r2SCAN run on a Ge dangling bond (backed by three Ge) with added H near the interface of GeO2 on Ge(001), 1.4 Å into the Ge from interface 2 (remark: one site in one model; this method missed its lab check) finished: Ge–H bond length in charge state 0 = 1.511 Å, harmonic Ge-H stretch wavenumber, charge state 0 = 2211 cm⁻¹, anharmonic germanium-hydrogen stretching wavenumber, charge 0 = 2148 cm⁻¹, harmonic Ge-D bond-stretching wavenumber, charge state q = 0 = 1575 cm⁻¹, anharmonic stretch wavenumber of the Ge-D bond, charge 0 = 1542 cm⁻¹